Calculated properties

Task: estimate the HSE result for a P_i center in monoclinic B4C (space group Cm) (with the pure elements as reservoirs) (remark: a lower state may be missing; not checked against measurements).
Answer: defect formation energy at the valence band maximum (q = -3) 15.52 eV

Q: What does r2SCAN+rVV10 give for a free-standing (100) film of 6 cation layers cut from polar orthorhombic (Pca21) ZrO2 (polar axis c, 1×2 cell, bare, doped with 2 Sm for Zr and 1 O vacancy per 51 Å² cell, dopants in the middle layers) (remark: not checked against measurements; the doped film is only metastable; the k-mesh can miss a band edge; 4f levels left out)?
A: The IE (higher-E_vac face) is 7.58 eV, the IE (lower-E_vac face) is 7.22 eV, the χ (face with higher E_vac) is 3.89 eV, the electron affinity relative to the lower of the film's two vacuum levels is 3.53 eV and the theoretical E_g (counting any surface states) is 3.69 eV.

Q: What does rev-vdW-DF2 give for the reaction Ni(CH2CHCH2)(Cp)* → Ni(CH2CHCH2)* + (Cp)* on Ni-terminated δ-Ni2Si(100) (axes b < a < c) precovered with 13.4 Si per nm² (1.05 nm² cell) (remark: this method missed its lab check on clean surfaces' barriers; DFT didn't follow the whole path; it binds differently on the clean surface)?
A: The TS energy shift, covered minus clean surface, gas-referenced is 1.19 eV.

Q: What does optB88-vdW//rev-vdW-DF2 give for the reaction PFO* → PF* + O* on Rh(100) (remark: not checked against measurements)?
A: The energy of reaction with all species adsorbed separately is -0.28 eV.

Task: estimate the HSE06 ΔSCF on r2SCAN geometries result for an In atom (neighbours O at 2.07, 2.19, 2.24, 2.29, 2.48 and 2.63 Å; H at 1.91 Å; nearest metal Ga at 3.20 Å; 1.91 Å from the defect) at an O vacancy holding one H (charge +1; as H on metal; the missing O was bonded to 3 In and 1 Ga; nearest metals In at 2.3 Å, In at 2.4 Å, Ga at 2.4 Å, In at 2.5 Å and Ga at 2.8 Å) in a-InGaZnO (In:Ga:Zn = 2:3:1) (remark: not checked against measurements; a learned potential made the glass; without the cell's charged background, about 0.2 eV higher per unit of positive charge).
Answer: XPS chemical shift ΔE_b of the In 3d level relative to its mean in the defect-free film 0.05 eV

Q: What does optB88-vdW//rev-vdW-DF2 give for the reaction SiHCl3* → SiCl3* + H* on Ni/Si-terminated NiSi(111) precovered with 0.6 iPr-dad per nm² (1.54 nm² cell, iPr-dad: 1,4-diisopropyl-1,4-diazabutadiene) (remark: the same calculation in rev-vdW-DF2 missed its lab check on clean surfaces' barriers; the clean surface's cell may differ in width)?
A: The TS energy shift, covered minus clean surface, gas-referenced is -0.19 eV.

Task: estimate the r2SCAN+rVV10 result for the band of the Si-O stretch of OH bonded to In and Si (mixed with the motion of the slab's own bonds; one mode per cell) at the reacting site before the step In-O-H* + HfCl4 → In-O-HfCl3* + HCl (earlier: InMe3 binds at O-H and loses Me as CH4, then H2O replaces the grafted group's Me with OH, releasing CH4 (twice)) on α-cristobalite SiO2(101) with 4.9 single silanols per nm² (1.6 nm² cell).
Answer: mean bond distance of the stretching bonds 1.679 Å, longitudinal interatomic force constant (Cartesian IFC) of the bond 18.8 eV/Å² and weight of the assigned motion in the band 60 %

Q: What does rev-vdW-DF2 give for substitutional Ir replacing one Si atom in the outermost plane of the Si-terminated hexagonal MoSi2(10-11) surface (remark: this method missed its lab check on pure metals; metastable, as a structure with a displaced host atom lies lower)?
A: The energy to replace one silicon atom with iridium using the elemental solids as reservoirs is 1.50 eV and the E_seg (vs. equivalent site 4.5 Å deep, negative when this site is preferred) is -0.26 eV.